Formula & Symmetry & System & Functional & Remark & Result \\
\hline
monoclinic La$_{4}$N$_{2}$Se$_{3}$ & #15 & Se-on-N antisite defect (Se$_\text{N}$) & DD-RSH-CAM & - & donor level (+1/0) above E$_{v}$ 2.56 eV; donor level (+1/0) below E$_{c}$ 0.04 eV \\
monoclinic Sr$_{2}$Ge$_{2}$Se$_{5}$ & #14 & As-for-Se substitution (As$_\text{Se}$), Wyckoff 4e, x = 0.1, y = 0.09, z = 0.94 & HSE06 & - & transition level (+1/−1) above E$_{v}$ 1.09 eV; transition level (+1/−1) below E$_{c}$ 1.05 eV \\
tetragonal Ca$_{4}$GeP$_{4}$ & #137 & La-for-Ca substitution (La$_\text{Ca}$) & r²SCAN with HSE06 band edges & further charges may be stable & donor level (+1/0) above E$_{v}$ 0.78 eV; donor level (+1/0) below E$_{c}$ 0.03 eV \\
Ag$_2$SnGeS$_4$ & Pmn2$_1$, No. 31 & Dy-on-Sn substitution & r²SCAN with HSE06 band edges & further charges may be stable; 4f levels left out & transition level (+1/−1) above E$_{v}$ 1.36 eV; transition level (+1/−1) below E$_{c}$ 0.83 eV \\
Mg2CdSe3 & Cc & Cd on Se's site, site 4a at 0.37 0.09 0.12 & r²SCAN+rVV10 with HSE06 band edges & - & triple donor level (+3/+2) above E$_{v}$ 0.01 eV; triple donor level (+3/+2) below E$_{c}$ 2.87 eV; double donor level (+2/+1) above E$_{v}$ 1.75 eV; double donor level (+2/+1) below E$_{c}$ 1.14 eV; donor level (+1/0) above E$_{v}$ 1.81 eV; donor level (+1/0) below E$_{c}$ 1.07 eV \\
orthorhombic Zn$_{2}$VN$_{3}$ & #36 & vanadium interstitial & HSE06 & further charges may be stable & transition level (+4/+3) above E$_{v}$ 0.63 eV; transition level (+4/+3) below E$_{c}$ 1.72 eV; triple donor level (+3/+2) above E$_{v}$ 1.24 eV; triple donor level (+3/+2) below E$_{c}$ 1.11 eV; double donor level (+2/+1) above E$_{v}$ 1.71 eV; double donor level (+2/+1) below E$_{c}$ 0.64 eV \\
triclinic Ca$_{4}$P$_{6}$O$_{19}$ & #2 & S-for-O substitution (S$_\text{O}$), crystallographic site 2i, (x, y, z) = (0.18, 0.97, 0.44) & HSE06 & - & double donor level (+2/+1) above E$_{v}$ 1.14 eV; double donor level (+2/+1) below E$_{c}$ 6.29 eV; donor level (+1/0) above E$_{v}$ 1.31 eV; donor level (+1/0) below E$_{c}$ 6.13 eV; transition level (0/−2) above E$_{v}$ 4.74 eV; transition level (0/−2) below E$_{c}$ 2.70 eV \\
beta-Ga2O3 & C2/m & Ca on Ga's site next to Ge on Ga's site & r²SCAN & - & donor level (+1/0) above E$_{v}$ -0.09 eV \\